Cu2ZnHg3B2Se8 (C2, No. 5)
functional: MACE-MPA-0 (machine-learned potential)
bulk modulus: 59 GPa

LiAgScAlSe4 (I-4, No. 82)
functional: DFT (PBEsol)
bulk modulus: 45 GPa

hafnium niobium nitride (Hf3NbN4) (R-3m, No. 166)
functional: DFT (PBEsol)
bulk modulus: 293 GPa

HfZr5C3O2 (Cm, No. 8)
functional: MACE-MPA-0 (machine-learned potential)
bulk modulus: 184 GPa